First-principles data

Task: estimate the PBEsol on r²SCAN geometries result for calcium impurity atoms dissolved in cubic Ni3Si (nickel silicide) (Pm-3m) (rich limits set by the pure elements or spontaneous vacancies, ignoring other compounds) (remark: the same calculation in r2SCAN missed its lab check; this route is in doubt).
Answer: activation energy for Ni-vacancy-mediated diffusion at equilibrium under Ni-rich conditions, referenced to the most stable site 4.13 eV and equilibrium E_a for Ni-vacancy-assisted diffusion from the ground-state site, Si-rich 1.66 eV

Task: estimate the optB86b-vdW on r²SCAN geometries result for rhodium impurity atoms dissolved in orthorhombic NiSi (nickel silicide) (Pnma) (rich limits set by the pure elements or spontaneous vacancies, ignoring other compounds) (remark: the same calculation in r2SCAN missed its lab check).
Answer: activation energy for Ni-vacancy-mediated diffusion at equilibrium under Ni-rich conditions, referenced to the most stable site 4.36 eV and equilibrium E_a for Ni-vacancy-assisted diffusion from the ground-state site, Si-rich 3.38 eV